Simulation summary

According to HSE12s, a (010)-oriented CCr3 surface (space group Pnma) (film 13.2 angstroms in thickness) has a calculated electronic band gap of 0.0 eV.
At the r²SCAN level, AgAsNa2S4 (space group I-4) shows a volume of 23 A^3/atom.
According to PET-MAD-S 1.6 (machine-learned potential), a tantalum substitutional on vanadium (13-fold site) in Pd2V3 (space group I4/mmm) (site fraction 1/15) has a substitution energy of 0.1 eV.
At the HSE level, a neutral Ag-on-Nb antisite in Ag3NbSe2Te2 (space group Cmm2) (32-atom cell, from the pure elements) (remark: doubtful: it includes the strain energy of another functional's geometry) shows a formation enthalpy of 5.4 eV.
At the r2SCAN+D3(BJ) level, LuMoO6Ra2 (space group Fm-3m) shows an E_form of -3.1 eV/atom.
According to r²SCAN, the (100) surface of AuCu3 (space group I4/mmm) (3.7 Å film) has an average nearest-neighbor distance ⟨dNN⟩ of 2.527 angstrom, a film thickness t from the outermost nuclear positions of 2.051 angstrom and a minimum interatomic distance of 2.499 angstrom.
At the r²SCAN level, IrO2 (space group P42/mnm) shows an a-axis length of 4.487 angstrom, a length of lattice vector c of 3.162 angstrom, a mass density of 11.70 g/cm3, an average nearest-neighbor distance ⟨dNN⟩ of 1.959 angstrom and a minimum interatomic distance of 1.959 angstrom. In experiments on it, a = 4.49, c = 3.14 Å (rutile) and the density is 11.72 g/cm³ (tetragonal).
At the AM05 level, Al4Ge2La2Rh (space group C2/m) shows a N(E) within ~0.4 eV of EF of 0.432 states/eV per atom.
At the r2SCAN+rVV10 level, a (001)-oriented B12Hf surface (space group Fm-3m) (film 3.7 angstroms in thickness) shows a work function Φ of 6.1 eV.
According to PET-OMat-S (machine-learned potential), a neutral vacancy on the iron sublattice (site 2 of 2) in Fe3RhSb8 (space group P2/m) (pure-element reservoirs, 24-atom supercell) has a formation enthalpy of 1.0 eV.
At the HSEsol level, a (110)-oriented Ga2PdRu surface (space group Fm-3m) (film 8.5 angstroms in thickness) shows a N(E) within ~0.2 eV of EF of 0.330 states/eV per atom.
At the GGA-PBEsol level, CdMg2Se4Zn (space group I-42m) shows a compression modulus of 52 GPa.
According to HSE, Fe substituting for Rh in Rh2CuGe (space group Fm-3m) (1 in 16) (remark: doubtful) has a N(E) within ~0.4 eV of EF of 0.234 states/eV per atom.
At the GGA-PBEsol level, Co2MgZr3 (space group P4/mmm) shows a net magnetic moment μ of 0.2 μB per atom.
According to HISS+SOC, C4Nb4Ti (space group I4/m) has a N(E) within ~0.4 eV of EF of 0.271 states/eV per atom.
At the r²SCAN level, a (100)-oriented Si5Sn2 surface (space group C2/m) (16.4 Å film with H-terminated surfaces) shows a CBM depth below vacuum of 4.0 eV.